Simulation summary

When rhombohedral magnesium tantalum nitride MgTaN₂ in R3̄m is calculated with PET-OMat-S (machine-learned potential), the volume is 10.6 Å³/atom. We ran PBEsol on hexagonal KBC in P6̄m2 (remark: doubtful: the smearing may have much effect on the result; without LO-TO splitting) and found that its top optical phonon is 921 cm-1.